First-principles data

Calculations on Pd substituting for Hf in rock-salt HfN (Fm-3m) (1 in 16) with r2SCAN+SOC yield an electronic DOS in a window of about ±0.4 eV centered on the Fermi energy of 0.280 states/eV per atom.
Calculations on a neutral Se-site vacancy (VSe) (next to 2 Al and 1 Sb) in AlSbSe4 (C2/m, #12) (simulation box of 36 atoms) with rVV10 yield an electronic DOS in a window of about ±0.4 eV centered on the Fermi energy of 0.426 states/eV per atom.
With PBEsol, we obtain for Co2Al5 (P63/mmc) an electronic DOS in a window of about ±0.4 eV centered on the Fermi energy of 0.285 states/eV per atom.
With r2SCAN, we obtain for MgPd7Sb2As2 (C2/m) an electronic DOS in a window of about ±0.4 eV centered on the Fermi energy of 0.415 states/eV per atom.
Calculations on Ni at the Pt position (NiPt) in PtAl8 (I4/mmm, #139) (1 out of 8) with r2SCAN+rVV10 yield an electronic DOS in a window of about ±0.4 eV centered on the Fermi energy of 0.371 states/eV per atom.
With r2SCAN, we obtain for Hf2S2TeSe (Imm2, #44) an electronic DOS in a window of about ±0.4 eV centered on the Fermi energy of 0.067 states/eV per atom.
With r2SCAN, we obtain for Fe5CoNi4 (P4/mmm, #123) an electronic DOS in a window of about ±0.4 eV centered on the Fermi energy of 0.677 states/eV per atom, a degree of spin polarisation around EF of -61.59 % and a largest single-site spin moment (m_max) of 2.957 μB.
Calculations on HfCrAl6 (P4/mmm) with r2SCAN+rVV10 yield an electronic DOS in a window of about ±0.4 eV centered on the Fermi energy of 0.314 states/eV per atom, a degree of spin polarisation around EF of -22.75 % and a largest single-site spin moment (m_max) of 2.880 μB.
With HISS, we obtain for a neutral Au interstitial in InAu2Bi (Pm) (24-atom cell) an electronic DOS in a window of about ±0.4 eV centered on the Fermi energy of 0.309 states/eV per atom.
With PBEsol, we obtain for Nb at the W position (Nb_W) (next to 12 V and 2 W) in V13W3 (Amm2, #38) (1 out of 6) an electronic DOS in a window of about ±0.4 eV centered on the Fermi energy of 1.402 states/eV per atom.
With PBEsol, we obtain for Al at the Zn position (AlZn) in Ti2RuZn (P4/mmm, #123) (1 out of 8) an electronic DOS in a window of about ±0.4 eV centered on the Fermi energy of 0.574 states/eV per atom.
Calculations on InSn (Pmmn, #59) with HSE06 yield an electronic DOS in a window of about ±0.4 eV centered on the Fermi energy of 0.433 states/eV per atom.
With rMS-RPBEl, we obtain for In2Al3O8 (C2/m, #12) an electronic DOS in a window of about ±0.4 eV centered on the Fermi energy of 0.538 states/eV per atom.
With OFR2, we obtain for TaIrGe (Pnma) an electronic DOS in a window of about ±0.4 eV centered on the Fermi energy of 0.351 states/eV per atom.
With PBEsol, we obtain for Al at the Ni position (AlNi) (site 1 of 2) in HfTaNi6 (P-6m2, #187) (1 out of 18) an electronic DOS in a window of about ±0.4 eV centered on the Fermi energy of 0.565 states/eV per atom.
With M11-L, we obtain for rocksalt titanium nitride an electronic DOS in a window of about ±0.4 eV centered on the Fermi energy of 0.466 states/eV per atom.